Computed values

| formula | symmetry | case | theory | remark | result |
|---|---|---|---|---|---|
| amorphous InGaZnO$_4$ surface with 6.9 OH groups per square nanometer | - | reaction O-ZnCl* + H2O → O-Zn(OH)* + HCl (co-reactant's ligand exchange; following O-H* + ZnCl2 → O-ZnCl* + HCl; the grafted Zn is bonded to one O and one OH of the surface), slab area 1.16 nm² per cell | r2SCAN+rVV10 | one patch of a glass that a learned potential made | energy of the slab's highest occupied state with respect to vacuum prior to reaction -6.32 eV; energy of the slab's lowest unoccupied state relative to the vacuum level before reaction -4.49 eV; vacuum-aligned highest occupied eigenvalue of the slab in the final state without any gas-phase product -5.88 eV; energy of the slab's lowest unoccupied state relative to the vacuum level after reaction and removal of any gas-phase product -4.02 eV |
| purple plague (AuAl$_2$) | Fm$\bar{3}$m, No. 225 | P interstitial defect (P$_{i}$), kick-out configuration with P on the Au site, in equilibrium with 1 bar P2, provided no compound precipitates | RPBE on rescaled r2SCAN geometries | not checked against measurements; the lowest interstitial has a host atom off its site, which may take a high barrier to reach; in the undisturbed crystal it would dissolve less, bind to vacancies more strongly and perhaps move faster | log10 of the equilibrium concentration of dissolved P in atoms per host atom at 100 °C -20.1; log10 of the equilibrium concentration of dissolved P in atoms per host atom at 400 °C -12.9; log10 of the equilibrium concentration of dissolved P in atoms per host atom at 800 °C -9.4 |